First-principles data

Pd₂CeGeSi in I4mm, tetragonal by r2SCAN meta-GGA => magnetization M 0.00 μ_B/atom
Rh₆Nb₅Mg in P2/m, monoclinic by r2SCAN meta-GGA => magnetization M 0.00 μ_B/atom
OsGd₃O₇ in Amm2, orthorhombic by r2SCAN meta-GGA => magnetization M 0.64 μ_B/atom
MoLiRbCl₆ in C2, monoclinic by r2SCAN+U+rVV10 => magnetization M 0.22 μ_B/atom
Mo₂YCaO₆ in Pm, monoclinic by r2SCAN+U => magnetization M 0.00 μ_B/atom
TcY₃K₃O₈ in R-3m, rhombohedral by r2SCAN meta-GGA => magnetization M 0.00 μ_B/atom
Pd₁₂Fe₃Mn in P4/mmm, tetragonal by r2SCAN meta-GGA => magnetization M 1.14 μ_B/atom
CuGdSrTeSe₂ in Cmcm, orthorhombic by r2SCAN+rVV10 => magnetization M 0.00 μ_B/atom
Rh₅Cr₃ in Cmmm, orthorhombic by r2SCAN meta-GGA => magnetization M 0.20 μ_B/atom
RhFeBaAs₂ in I-4m2, tetragonal by r2SCAN meta-GGA => magnetization M 0.00 μ_B/atom
V₅O₉B in Cmc2₁, orthorhombic by r2SCAN+U => magnetization M 0.00 μ_B/atom
SnPtCoO₆ in P4₂nm, tetragonal by r2SCAN+U => magnetization M 0.00 μ_B/atom
Sr2La6Cu7FeO20 in Pm by r2SCAN+U => magnetization M 0.00 μ_B/atom
Sc6SnSe3 in P21/m by r2SCAN meta-GGA => magnetization M 0.05 μ_B/atom
CuFeHf₂ in Fm-3m, cubic by r2SCAN meta-GGA => magnetization M 0.09 μ_B/atom
Co₈N in Fm-3m, cubic by r2SCAN meta-GGA => magnetization M 1.49 μ_B/atom
VMn5Al4 in P4/mmm by r2SCAN meta-GGA => magnetization M 1.42 μ_B/atom
Au₂EuGeSi in I4mm, tetragonal by r2SCAN meta-GGA => magnetization M 0.00 μ_B/atom
Zn₂CoNb in F-43m, cubic by r2SCAN meta-GGA => magnetization M 0.00 μ_B/atom
Na2ScMoO4 in P2/m by r2SCAN+U => magnetization M 0.00 μ_B/atom
Eu2TiO5 in Pnma by r2SCAN meta-GGA => magnetization M 1.50 μ_B/atom
VP₂O₇ in P2₁/c, monoclinic by r2SCAN+U => magnetization M 0.00 μ_B/atom
cobalt hydrogencyanamide (CoC₂N₄H₂) in Pnnm, orthorhombic by r2SCAN meta-GGA => magnetization M 0.33 μ_B/atom
Np₂PaLi₃Te₆ in C2/m, monoclinic by r2SCAN+rVV10 => magnetization M 0.83 μ_B/atom